Computed values

r2SCAN predicts that substitutional P (for Sc) at the Al₃Sc(111)/Si-terminated cubic SiC(111) (3C) coincidence interface (solute at the most compressed of the Sc sites, 1.16 nm² of interface per solute, matching 4:13 surface unit cells, rotated 13.9°, SiC at 4.1% and 4.1% strain) (remark: not checked against measurements; an idealized interface, with no sites tried inside the SiC) has a solute binding energy relative to a substitutional site in bulk Al₃Sc, negative if bound of -2.11 eV.
r2SCAN predicts that Co substituting for Al at the coincidence interface of Al3Sc(111) with Ru(0001) (substituting for Al 1.1 Å from the interface plane, one solute atom per 0.87 nm², matched at 3:13 surface cells, rotated by 16.1°, Ru strained by 2.7% and 2.7%) (remark: not checked against measurements; an idealized interface, with no sites tried inside the Ru) has a solute binding energy relative to a substitutional site in bulk Al₃Sc, negative if bound of 0.14 eV.
RPBE predicts that Mg substituting for Sc at the Σ11 (113)[1-10] symmetric tilt grain boundary in L12 Al3Sc (one solute atom per 1.11 nm²) (remark: not checked against measurements) has a segregation energy at the most stable site, relative to a substitutional site in bulk Al₃Sc (negative = favorable segregation) of -0.59 eV.
RPBE predicts that the Al₃Sc(111)/O-terminated α-quartz SiO₂(0001) coincidence interface with Ti substituted on Sc sites (0.87 nm² of interface per solute atom, surface cell ratio 3:4, relative rotation 30°, residual SiO₂ strain 1.7% / 1.7%) (remark: not checked against measurements; an idealized interface, with no sites tried inside the SiO2; the partner has distorted; a lower structure may exist) has a segregation energy at the most stable site, relative to a substitutional site in bulk Al₃Sc (negative = favorable segregation) of -0.19 eV.
r2SCAN predicts that Co on the Al site at the coincidence interface between Al₃Sc(111) and Ta-terminated TaN(0001) in the WC structure (0.87 nm² of interface per solute atom, surface cell ratio 1:4, relative rotation 0°, residual TaN strain -1.6% / -1.6%) (remark: not checked against measurements; an idealized interface, with no sites tried inside the TaN) has a segregation energy at the most stable site, relative to a substitutional site in bulk Al₃Sc (negative = favorable segregation) of 0.35 eV.